Calculated properties

When the reaction CH3NHCH* → CH3NHC* + H* on Mo(110) is calculated with rev-vdW-DF2, the C-H bond length in the transition state (breaking bond) is 1.61 angstrom, the magnitude of the imaginary frequency at the transition state in the rigid-slab approximation is 868 cm-1, the transition-state net Bader charge of the adsorbate is -0.85 e and the ZPE difference between transition state and initial state is -0.12 eV.
We ran HISS on interstitial oxygen near the interface between amorphous Al2O3 and the underlying amorphous InGaZnO4 (site in a-InGaZnO4 at 2.3 Å from interface no. 1, bound to 2 O in the +2 state and to 2 Ga plus 1 Zn in the -2 state, Fermi energy at the a-InGaZnO4 valence band edge, vs. O2 molecules) (remark: one site in one model; includes a wider rearrangement of the stack; not checked against measurements) and found that its defect formation energy in charge state +2 is -2.13 eV.
When a free pair of neutral cadmium and mercury atoms (lowest of the calculated electronic states) is calculated with scalar-relativistic r²SCAN, the highest occupied molecular orbital (HOMO) energy at r = 0.9 Å is -6.67 eV, the highest occupied molecular orbital (HOMO) energy at r = 1 Å is -6.34 eV, the highest occupied molecular orbital (HOMO) energy at r = 1.1 Å is -6.05 eV, the highest occupied molecular orbital (HOMO) energy at r = 1.2 Å is -5.58 eV, the highest occupied molecular orbital (HOMO) energy at r = 1.3 Å is -4.68 eV and the highest occupied molecular orbital (HOMO) energy at r = 1.4 Å is -4.22 eV.
When Hf on In's site next to a vacancy of In in InGaZnO4 [P2/m] (Ga and Zn ordered in rows, charge -2, on the In site with 6 O at 2.15 to 2.21 Å and the In site with 6 O at 2.17 to 2.23 Å, atom: O with 1 Zn at 1.88 Å and 2 In at 2.06 Å, 2.4 Å from the defect) is calculated with HSE06 ΔSCF on r²SCAN geometries (remark: such values missed their lab check), the O 1s XPS chemical shift vs. the equivalent site in the defect-free crystal is -1.61 eV and the O 1s core-level binding energy shift relative to the average over O sites in the perfect crystal is -1.85 eV.
We ran ωB97M(2)//PBE0-D3(BJ) on the gas-phase reaction BHEt2 → BHEt + Et (remark: not checked against measurements) and found that its bond dissociation energy at 298 K (as an enthalpy) is 425.6 kJ/mol.
We ran ωB97M-V//ωB97X-D3(BJ) on gaseous MoO(Me-amd)2 (name: bis(N,N'-dimethylacetamidinato)oxomolybdenum) (remark: the ion is at best metastable) and found that its RMS radius of the excess-electron orbital in the relaxed anion is 2.3 angstrom.
When the gas-phase reaction HCl + cyclo[OSiH2OSiH2] → HOSiH2OSiH2Cl (second reactant: a molecular model of a siloxane ring of two Si; surface modeled: silica) is calculated with transition-state theory with Eckart tunneling on CCSD(T)//ωB97X-D3(BJ) (remark: not checked against measurements; part of the path wasn't followed, so the barrier may be higher), the log₁₀[k∞(100 °C)/(cm³ molec⁻¹ s⁻¹)] is -19.4, the log₁₀[k∞(200 °C)/(cm³ molec⁻¹ s⁻¹)] is -17.9, the log₁₀[k∞(300 °C)/(cm³ molec⁻¹ s⁻¹)] is -17.0 and the log₁₀[k∞(400 °C)/(cm³ molec⁻¹ s⁻¹)] is -16.3.
When gaseous SnCl3(OAc) (name: (acetato)trichlorotin) is calculated with B2GP-PLYP-D3(BJ)//ωB97X-D3(BJ) (remark: not checked against measurements), the VIE is 11.47 eV, the ionization energy (adiabatic, cation rearranged) is 10.31 eV, the vertical electron affinity (VEA) is 0.89 eV, the adiabatic electron affinity (EA_a) is 2.27 eV and the vertical detachment energy of the anion is 3.67 eV.